{"formula": "Cs2GeCl6", "sg": "Fm-3m", "case": "(111) surface", "xc": "band alignment (HSE06, as a correction to r²SCAN+rVV10)", "limiting barrier from GaAs by HSE06 [eV]": -0.11, "barrier for electrons from GaAs by HSE06 [eV]": -0.11, "barrier for holes from GaAs by HSE06 [eV]": 2.13}